Compound, System, Method, Remark, "Integral reaction energy at this coverage, averaged from zero coverage [eV]", Mean energy of reaction for raising the coverage from 9.2 per nm² to this value [eV]
4H-SiC(0001) (top Si atoms each bonded to one H) after replacing 12.2 H/nm² with I, "reaction H(surface) + HI(g) → I(surface) + H2(g), 0.98 nm² cell", r2SCAN+rVV10, "this method missed its lab check on metals; a rebuilt layer, which a real surface needn't reach; on the hexagonally stacked one of this polytype's two terraces", 0.73, 2.31